First-principles data

triclinic CuWO4, Cu vacancy migration, ion charge: 2, path: the easiest by HSE06 on a learned potential's paths => migration barrier 1.41 eV
CdTe, Sb hopping between interstitial positions, 3+ charge state by HSE06 => barrier to long-range migration in three dimensions 0.57 eV
ordered zincblende Si0.5Ge0.5, Pt hopping between interstitial positions, neutral charge state by r²SCAN => E_mig for diffusion in three dimensions 0.56 eV
bixbyite In2O3, Na hopping between interstitial positions, 1+ charge state by HSE06 (remark: this method missed its lab check) => E_mig for diffusion in three dimensions 1.14 eV
ZnTe, Ta hopping between interstitial positions, 2+ charge state, unpaired electrons: 3 by r²SCAN (remark: The search reached its limit of time before it had tried every likely hop, so a lower path is likelier than usual; If the spin changes on the way, to 1 unpaired electrons, the barrier in r2SCAN could be as low as 1.74 eV; this method missed its lab check) => E_mig for diffusion in three dimensions 1.87 eV
ilmenite-type MnGeO3, O vacancy migration, ion charge: -2, path: the easiest by r2SCAN+U on a learned potential's paths => migration barrier 0.75 eV
rutile TiO2, diffusion of the F(O)-V(O) complex, 3+ charge state by RPA+ on r2SCAN's orbitals (remark: The guest and the vacancy have formal charges of one sign, so they may repel, and be kept together only by the definition; this method missed its lab check) => E_mig for diffusion in three dimensions 1.32 eV
AlN, In hopping between interstitial positions, 3+ charge state by r²SCAN (remark: r2SCAN's barrier changed by +0.38 eV from the smaller supercell to the larger, so it may not be converged in the cell's size; In r2SCAN a form with the displaced host atom further from the guest, or the host further rearranged, lies up to 0.3 eV below the lowest compact form; this method missed its lab check) => (0 0 1) in-plane migration barrier 1.89 eV